First-principles data

| Formula | Symmetry | Functional | Spin polarization P of the electric current (P < 0 for minority spin) [%] | min. plasma freq. over all directions [eV] | Plasma frequency maximized over polarization directions [eV] | Bulk resistivity times mean free path, ρ<sub>0λ</sub> [10⁻¹⁶ Ω m²] | Minimum ρλ over the transport axes [10⁻¹⁶ Ω m²] | Resistivity–mean free path product along the least favorable axis [10⁻¹⁶ Ω m²] |
|---|---|---|---|---|---|---|---|---|
| Fe5Al6 | Immm | DFT (r2SCAN) | 0.00 | 1.61 | 2.84 | 29.5 | 18.4 | 53.3 |